We ran LAK on r2SCAN geometries on a Zn atom (bonded to 4 O at 1.86 to 2.15 Å) in amorphous In-Ga-Zn-O (In:Ga:Zn = 2:2:1) (defect-free, quenched sample 8) (remark: such values missed their lab check; a learned potential made the glass) and found that its quadrupole coupling C_Q of ⁶⁷Zn is 31.4 MHz.

When the CsCl-type IrAl Σ3 (110)/(114)[1-10] asymmetric tilt grain boundary is calculated with PBEsol (remark: not checked against measurements), the work of separation is 3.52 J/m².

When Ta in an interstitial position in C-type dysprosium oxide is calculated with HSE06 (remark: a lower state may be missing; an unsure finite-size correction; a charge may not be stable; this method missed its lab check on levels), the emission width at 300 K (hole capture at charge +4) is 0.69 eV.

When Cd substituting for Hf in monoclinic hafnium oxide (net spin 1 μB at charge +1 and 0 μB at charge 0) is calculated with HSE06 + one-dimensional multiphonon theory (remark: the same atoms are lower as another defect; the host also self-traps holes; from an extrapolated curve; near or past the s-wave limit, so it only shows fast capture; such values missed their lab check badly, and real capture can be far faster), the direct multiphonon capture cross-section at 300 K (hole capture at charge 0) is 1.1e-14 cm², the direct multiphonon capture cross-section at 150 K (hole capture at charge 0) is 1.3e-14 cm², the direct multiphonon capture cross-section at 450 K (hole capture at charge 0) is 1.1e-14 cm², the direct multiphonon capture coefficient at 300 K (hole capture at charge 0) is 7.5e-08 cm³/s and the activation energy of the capture cross-section near 300 K (hole capture at charge 0) is 0.00 eV.

When As substituting for O in monoclinic zirconia (charge +1, on the O site with 3 Zr at 2.05 to 2.16 Å, atom: O with 1 As at 1.97 Å and 3 Zr at 2.13 to 2.35 Å, 2.0 Å from the defect) is calculated with HSE06 ΔSCF on r2SCAN geometries (remark: such values missed their lab check), the core-level O 1s binding-energy shift (relative to the same site in the perfect crystal) is 1.04 eV and the core-level O 1s binding-energy shift (relative to the mean over O's sites in the perfect crystal) is 0.79 eV.

When regular Zn–O bond near the interface between amorphous InGaZnO4 and amorphous HfO2 on top of it (0.4 Å into the amorphous HfO2 from interface 1, total charge 0, reaction: Zn-O + H2 → Zn-H + H-O) is calculated with r2SCAN + transition-state theory with a kT/h prefactor (remark: one path at one site in one model; the reactants have a lower arrangement; not checked against measurements), the log10 of the zero-point-corrected forward rate per second (at 125 °C) is 4.5 and the log10 of the zero-point-corrected forward rate per second (at 400 °C) is 8.2.

When a surface Ir atom (bonded to 9 Ir, and to C of the adsorbate; 0.1 Å above the adsorbate-free surface's top heavy atom) beside intact adsorbed pyridine on clean Ir(111) surface (coverage 0.98 per nm²) is calculated with RPBE ΔSCF on r2SCAN+rVV10 geometries (remark: its lab check passed, but had no case like this), the core-level Ir 4f7/2 binding energy (from the Fermi level, calibrated to one measured line) is 60.43 eV and the core-level Ir 4f7/2 binding-energy shift (relative to the substrate's own line) is -0.38 eV.

When an O atom (bonded to 2 Si at 1.62 to 1.63 Å with an angle of 130°; 0.6 Å into the amorphous SiO2 from the interface) in a stack of N-incorporated SiO2 on 4H-SiC(11-20) is calculated with HSE06 ΔSCF (remark: atoms' shifts narrowly missed their lab check; one small model of the interface), the core-level O 1s binding-energy shift (relative to the mean line inside the amorphous SiO2) is -0.55 eV.

We ran r²SCAN on Pb substituting for Si in beta-silicon nitride (charge 0) (remark: such values missed their lab check) and found that its initial-state N 1s binding-energy shift from the perfect crystal (mean over 3 atoms 2.0 Å from the defect's centre) is -0.03 eV, its initial-state N 1s binding-energy shift from the perfect crystal (one atom 2.1 Å from the defect's centre) is -0.24 eV, its initial-state N 1s binding-energy shift from the perfect crystal (one atom 2.9 Å from the defect's centre) is 0.40 eV, its initial-state Si 2p binding-energy shift from the perfect crystal (mean over 2 atoms 3.0 Å from the defect's centre) is -0.14 eV, its initial-state Si 2p binding-energy shift from the perfect crystal (mean over 3 atoms 3.1 Å from the defect's centre) is -0.06 eV and its initial-state Si 2p binding-energy shift from the perfect crystal (mean over 3 atoms 3.2 Å from the defect's centre) is -0.19 eV.

We ran transition-state theory on r2SCAN+rVV10 on the reaction Si-C + HF → Si-F + H-C of one molecule with one Si-C bond in non-crystalline SiC hydrogenated to 42 at.% H (cell formula Si40C44H60) (at one 1.95 Å bond picked as typical, with the attacked Si bonded to 1 H and 3 C, and the leaving C to 4 Si at angles of 108°, 109° and 110° to the bond) (remark: not checked against measurements; the glass is a bond-switching model; may be several orders of magnitude too high; the highest of 2 saddles; a higher saddle may lie on the way; no tunnelling or back reaction) and found that its log10 of the rate constant in s⁻¹ (once the molecule is beside the bond, 25 °C) is -21.1 and its log10 of the rate per bond in s⁻¹ (in equilibrium with the gas at 1 bar, 25 °C) is -26.3.

We ran RPBE//rev-vdW-DF2 on the surface reaction MoF5(ads) + Zn(ads) → MoF4(ads) + ZnF(ads) on Mo(110) (remark: this method puts whole depositions too far uphill) and found that its reaction energy (each species adsorbed separately) is -0.19 eV.

When incoming H atom adsorbed on Rh(111) with 15.9 Si per nm² already on the surface (1.57 nm² cell) is calculated with rev-vdW-DF2 (remark: this method missed its lab check on clean surfaces; the clean surface's cell may differ in width), the change in adsorption energy from the clean surface (positive if weaker) is 0.49 eV.

When gaseous Bi(NH2) (name: amidobismuth) is calculated with ωB97X-D3(BJ), the Bi-N distance is 2.126 Å.

When HfCl4 adsorbed on H-terminated 4H-SiC(0001) (one H per surface Si atom) (0.98 nm² cell, gas at 10 Pa) is calculated with transition-state theory on optB88-vdW//r2SCAN+rVV10 (remark: not checked against measurements; on the hexagonally stacked one of this polytype's two terraces), the log10 of the equilibrium fractional coverage by the intact molecule, ignoring reactions (250 °C) is -8.8.

When Ta2AlC MAX phase (No. 194) is calculated with PBEsol (remark: not checked against measurements), the product ρλ of resistivity and mean free path (constant mean free path, along a) is 9.91 ×10⁻¹⁶ Ω m², the product ρλ of resistivity and mean free path (constant mean free path, along c) is 41.5 ×10⁻¹⁶ Ω m² and the product ρλ of resistivity and mean free path (constant mean free path, averaged over directions) is 13.3 ×10⁻¹⁶ Ω m².

When the surface reaction CH2CHC(O)CHCCHC(ads) + O(ads) → CHCHC(O)CHCCHC(ads) + OH(ads) on Ni(111) is calculated with r2SCAN+rVV10//rev-vdW-DF2 (remark: the same calculation in rev-vdW-DF2 missed its lab check), the activation barrier from the separately adsorbed reactants is 1.37 eV.